First-principles data

[PET-OMAD-S (machine-learned potential)] MgCd2O3(010) (Cc, No. 9), 5.2 Å film: specific surface energy = 1.10 J/m²